compound & case & theory & remark & electron barrier Φ$_e$ at the interface with negative bound polarization charge [eV] & Φ$_n$ (P pointing toward the interface) [eV] & hole barrier Φ$_h$ at the interface with negative bound polarization charge [eV] & p-type Schottky barrier with polarisation pointing towards the interface [eV] \\
\hline
a shorted capacitor of tetragonal (P4mm) PbTiO3 (001) between Pt(001) electrodes & 17 cation planes thick, ending in TiO2, fcc Pt strained to fit the film, abrupt single-domain model, with Nb in place of all the outermost cations at its top interface, polarized away from the top interface & r²SCAN+rVV10 & the same calculation in HSE06 missed its lab check & 0.39 & 0.57 & 1.66 & 1.48 \\
short-circuited TiB$_2$(0001)/Hf$_{0.5}$Zr$_{0.5}$O$_2$(001)/TiB$_2$(0001) capacitor with a polar Pca2_1 film and Ti-terminated electrodes & 8 cation planes thick, ordered alloy, AlB2-type TiB2 strained to fit the film, abrupt single-domain model, polarization counted from cubic fluorite & PBEsol on r²SCAN+rVV10 geometries & the same calculation in HSE06 missed its lab check; a band edge is near the Fermi level in r2SCAN+rVV10, so carriers may spill into the film & 0.67 & 0.21 & 3.35 & 3.81 \\
a shorted capacitor of wurtzite Al0.67Sc0.33N (0001) between Pt(111) electrodes & 8 cation planes thick, ordered alloy with zigzag chains of the rarer cation, fcc Pt strained to fit the film, abrupt single-domain model, with 1/3 N removed for each outermost cation at its top interface, polarized toward the top interface & TASK on r²SCAN+rVV10 geometries & the same calculation in HSE06 missed its lab check & 2.12 & 0.61 & 1.46 & 2.97 \\
ferroelectric orthorhombic (Pca2_1) Hf$_{0.5}$Zr$_{0.5}$O$_2$(001) sandwiched between short-circuited Si-terminated CoSi$_2$(001) electrodes & 6 cation planes thick, ordered alloy, fluorite-type CoSi2 strained to fit the film, abrupt single-domain model, polarization counted from cubic fluorite & PBEsol on r²SCAN+rVV10 geometries & the same calculation in HSE06 missed its lab check; the electrode is strained by up to 5.1%; the film is so thin that its interfaces distort its middle & 1.30 & 1.24 & 2.78 & 2.85 \\